First-principles data

C5H5CuN3O6 [C2/c, #15] was studied in HSE06 hybrid DFT, where its theoretical VBM–CBM gap equals 3.74 eV.

Within HSE06 hybrid DFT, KBi3O4Cl2 [Cmcm, #63] is found to have a theoretical VBM–CBM gap of 3.64 eV.

Within r2SCAN meta-GGA, Hf6PdBi2 [P-62m, #189] is found to have a theoretical VBM–CBM gap of 0.00 eV.

Within HSE06 hybrid DFT, Zr2AuSb3 [P-4m2, #115] is found to have a theoretical VBM–CBM gap of 0.00 eV.

Within HSE06 hybrid DFT, AuAs2 [Pnnm, #58] is found to have a theoretical VBM–CBM gap of 0.00 eV.

Within HSE06 hybrid DFT, Yb(H2SO4)2(HSO4)2 [P-1, #2] is found to have a theoretical VBM–CBM gap of 3.01 eV.

Within HSE06 hybrid DFT, La4NBrCl4 [C2/m, #12] is found to have a theoretical VBM–CBM gap of 0.00 eV.

Yb3Pt4 [R-3, #148] was studied in r2SCAN meta-GGA, where its theoretical VBM–CBM gap equals 0.00 eV.

Within r2SCAN meta-GGA, Ca2In3Ga2 [C2/m, #12] is found to have a theoretical VBM–CBM gap of 0.00 eV.

C22H12S [P2_1, #4] was studied in HSE06 hybrid DFT, where its theoretical VBM–CBM gap equals 2.49 eV.

Within HSE06 hybrid DFT, Cs5AtBr4 [Immm, #71] is found to have a theoretical VBM–CBM gap of 4.51 eV.

Within r2SCAN meta-GGA, SrCaHfSnO6 [F-43m, #216] is found to have a theoretical VBM–CBM gap of 4.67 eV.

Within HSE06 hybrid DFT, Cs4HTeI [I4mm, #107] is found to have a theoretical VBM–CBM gap of 2.90 eV.

LaZn3Al [I4mm, #107] was studied in r2SCAN meta-GGA, where its theoretical VBM–CBM gap equals 0.00 eV.

Within HSE06 hybrid DFT, EuSn(PO4)2 [C2/m, #12] is found to have a theoretical VBM–CBM gap of 1.99 eV.

Tl3Er2TmTe6 [C2/m] was studied in r²SCAN+rVV10 (remark: 4f levels left out), where its theoretical VBM–CBM gap equals 0.76 eV.

Fr2RaU2O7 [I4/mmm, #139] was studied in r²SCAN+U, where its theoretical VBM–CBM gap equals 2.43 eV.

Fe2OsCl8 [P1] was studied in HSE06 hybrid DFT, where its theoretical VBM–CBM gap equals 1.23 eV.

Sr8V6O19 [C2, #5] was studied in HSE06 hybrid DFT, where its theoretical VBM–CBM gap equals 1.27 eV.

Within HSE06 hybrid DFT, RbCdInBr6 [P312] is found to have a theoretical VBM–CBM gap of 3.89 eV.

Within HSE06 hybrid DFT, KBiMgI6 [P312, #149] is found to have a theoretical VBM–CBM gap of 3.50 eV.

Within r2SCAN meta-GGA, ScFe4B4 [P2_1/m, #11] is found to have a theoretical VBM–CBM gap of 0.00 eV.

K2TlSbCl6 [R3] was studied in r²SCAN+rVV10, where its theoretical VBM–CBM gap equals 2.94 eV.

SrMnInCl5 [C2/c, #15] was studied in r²SCAN+U+rVV10, where its theoretical VBM–CBM gap equals 3.93 eV.

Within HSE06 hybrid DFT, BaAg2BiSb [P4/nmm] is found to have a theoretical VBM–CBM gap of 0.00 eV.

Within r2SCAN meta-GGA, Li2PaMoO6 [P-1, #2] is found to have a theoretical VBM–CBM gap of 0.35 eV.

NaLuBeSe3 [Cmcm, #63] was studied in HSE06 hybrid DFT, where its theoretical VBM–CBM gap equals 2.97 eV.

Na3Tl3HgBr8 [R-3m, #166] was studied in HSE06 hybrid DFT, where its theoretical VBM–CBM gap equals 2.69 eV.

K2Cu(SeO4)2 [P-1, #2] was studied in r2SCAN meta-GGA, where its theoretical VBM–CBM gap equals 1.77 eV.

Sc2Co6B [I4/mmm] was studied in r2SCAN meta-GGA, where its theoretical VBM–CBM gap equals 0.00 eV.

TlLu2CuS4 [Cmcm, #63] was studied in r2SCAN meta-GGA, where its theoretical VBM–CBM gap equals 1.17 eV.

Within HSE06 hybrid DFT, Sr3RhO6 [C2/m] is found to have a theoretical VBM–CBM gap of 1.30 eV.